First-principles data

C18H16O5S (P-1, No. 2) by r2SCAN+rVV10 -> volume 9.3 Å³/atom
FeMo2Ta3 (P4/mmm, No. 123) by r2SCAN -> volume 16.0 Å³/atom